{"compound": "Co₄MnS₈", "space_group": "No. 216", "method": "r2SCAN", "D_calc [g/cm3]": 4.23, "decomposition energy ΔE_d (compound minus competing phases) [meV per atom]": 60, "atomization energy per atom [eV/atom]": 4.04, "electronic density of states at the Fermi level N(E_F) [per eV per atom]": 0.21}